First-principles data

[PET-OMat-S (machine-learned potential)] Si2CSn (Fmm2, #42): Voigt–Reuss–Hill shear modulus = 50.45 GPa, Young's modulus (Voigt–Reuss–Hill average) = 128.1 GPa, ν_H = 0.269, longitudinal sound velocity v_l (polycrystalline) = 6.249 km s⁻¹, transverse elastic wave velocity in the polycrystal = 3.511 km s⁻¹, θ_D from the mean sound velocity = 436.2 K
[r2SCAN meta-GGA] cobalt phosphoselenide (Pbca, #61): Voigt–Reuss–Hill shear modulus = 113.5 GPa, Young's modulus (Voigt–Reuss–Hill average) = 267.1 GPa, ν_H = 0.177, longitudinal sound velocity v_l (polycrystalline) = 6.746 km s⁻¹, transverse elastic wave velocity in the polycrystal = 4.226 km s⁻¹, θ_D from the mean sound velocity = 565.5 K
[SevenNet-l3i5 (machine-learned potential)] Ni12In2AlGa (I4/mmm, #139): Voigt–Reuss–Hill shear modulus = 58.36 GPa, Young's modulus (Voigt–Reuss–Hill average) = 157.1 GPa, maximum phonon frequency at Γ (simulation cell) = 305.2 cm⁻¹, ΔE_mix vs. P4/mmm Ni6InGa and P4/mmm Ni6InAl = 0.771 meV per atom, ν_H = 0.346, longitudinal sound velocity v_l (polycrystalline) = 5.316 km s⁻¹
[PET-OMAD-S (machine-learned potential)] BaCa4Se5 (C2/m, #12): Voigt–Reuss–Hill shear modulus = 29.21 GPa, Young's modulus (Voigt–Reuss–Hill average) = 72.29 GPa, maximum phonon frequency at Γ (simulation cell) = 218.2 cm⁻¹, ν_H = 0.237, longitudinal sound velocity v_l (polycrystalline) = 4.482 km s⁻¹, transverse elastic wave velocity in the polycrystal = 2.630 km s⁻¹